Q: What does rev-vdW-DF2 on r2SCAN+rVV10 geometries give for the reaction Al-O + HBr → Al-Br + H-O of one molecule with one Al-O bond in Al₂O₃ glass (mean over 3 typical bonds) (remark: the same calculation in r2SCAN+rVV10 missed its lab check on reaction energies; a learned potential made the glass; the search is unsure in glasses with a metal; many such bonds gave no path; at some sites the attacked bond doesn't fully break)?
A: The overall reaction energy from the free gas molecule and guest-free glass to the product (negative if downhill) is 2.70 eV.

Q: What does r2SCAN+rVV10 give for the etch step (*N)2SiF2 + HF(g) + iPrOH(g) → (*N)SiF3 + *NH + CH3(CH(CH3)(OH))(g) (HF breaking the Si-N back bond, with iPrOH as the proton's relay; once the site has reacted with 1 HF; the site also has a dative bond to *NH2) on β-Si₃N₄(0001) with surface group densities of 6.0 nm⁻² for NH₂ and 6.0 nm⁻² for NH (1.50 nm² cell) (remark: not checked against measurements)?
A: The overall reaction energy (isolated reactants to isolated products) is -0.72 eV and the ΔE (separated reactants → adsorbed products) is -1.31 eV.

Task: estimate the optB88-vdW//rev-vdW-DF2 result for N(CH₃)₃ transfer from adsorbed Al(N(CH₃)₃) to the Al-terminated Al₃Ti(110) surface leaving an adsorbed Al atom (remark: this method puts whole depositions too far uphill).
Answer: reaction energy for separately adsorbed reactants and products -0.18 eV

Task: estimate the RPBE//r2SCAN+rVV10 result for the reaction SiH3(NSi2H6) → SiH3* + NSi2H6* on clean (110) surface of tungsten (1.13 nm² cell) (remark: not checked against measurements; other bonds change too).
Answer: reaction energy before product desorption, relative to the separated reactants -4.03 eV

Q: What does rev-vdW-DF2//r2SCAN+rVV10 give for the reaction MoCl5 → MoCl4* + Cl* at a full inhibitor layer of pyrrole (bound by pyrrole → C4H4N* + ½ H2; 4.6 per nm²), less one molecule per cell, on clean (110) surface of molybdenum (1.54 nm² cell) (remark: not checked against measurements; other bonds change too; the inhibitors move aside, over an unknown barrier)?
A: The reaction energy before product desorption, relative to the separated reactants is -2.88 eV.

Q: What does optB88-vdW//rev-vdW-DF2 give for the reaction cyclo[C(C(CH)(CH3))CCHC(CH3)(O)CHCH]* + O* → cyclo[C(C(C)(CH3))CCHC(CH3)(O)CHCH]* + OH* on Ru(10-11) (remark: not checked against measurements)?
A: The reaction energy for separately adsorbed reactants and products is 0.43 eV.

Task: estimate the r2SCAN+rVV10 result for the etch step *PtF4 + *F → PtF5(g) (the Pt is an adatom, and takes F from the terrace) on (111) surface of platinum carrying 0.9 F per nm² on the terrace (1.07 nm² cell) (remark: not checked against measurements; its electronic state is in doubt; the initial surface has a lower form).
Answer: reaction energy to the adsorbed products, before desorption 0.25 eV

Q: What does r2SCAN+rVV10//rev-vdW-DF2 give for the reaction Pt(CH3)3(Cp)* → Pt(CH3)3* + (Cp)* on Si-terminated PtSi(011) (axes b < a < c) (remark: this method puts whole depositions too far uphill)?
A: The reaction energy for separately adsorbed reactants and products is -2.26 eV.

Task: estimate the rev-vdW-DF2 result for the surface reaction CH₂NH_ads → CH₂_ads + NH_ads over Ni(111) (remark: not checked against measurements).
Answer: reaction energy for separately adsorbed reactants and products -0.48 eV

Q: What does HSE06-D3(BJ)//r2SCAN+rVV10 give for the reaction Cl* + H* → HCl(g) (recombinative desorption) at a threefold atom at the trench's edge and the dimer atom that it bears (Ga-Cl and As-H) on β2 phase of the otherwise clean GaAs(001)-(2×4) surface (2.55 nm² cell) (remark: not checked against measurements)?
A: The reaction energy including product desorption is 1.49 eV, the reaction energy to the adsorbed products, before desorption is 1.12 eV and the E_des of the gaseous product is 0.37 eV.

Q: What does r2SCAN+rVV10 give for the etch step (*Si)2SiF2 + F2(g) → (*Si)SiF3 + *SiF (F2 breaking the Si-Si back bond; once the site has reacted with 1 HF) on H-terminated Si(100)-(2×1), one H per dimer atom (1.18 nm² cell) (remark: not checked against measurements)?
A: The reaction energy referenced to the separated reactants is -7.90 eV.

Task: estimate the rev-vdW-DF2//r2SCAN+rVV10 result for the reaction O-H* + Ru(EtCp)2 → O-Ru(EtCp)* + EtCpH (Ru(EtCp)2 = bis(ethylcyclopentadienyl)ruthenium) at a full inhibitor layer of butanethiol (bound by BuSH + OH* → C4H9S* + H2O; 2.7 per nm²) on amorphous TiO₂ with 4.1 OH/nm² (1.46 nm² cell) (remark: not checked against measurements; one patch of a glass that a learned potential made).
Answer: reaction energy before product desorption, relative to the separated reactants 0.83 eV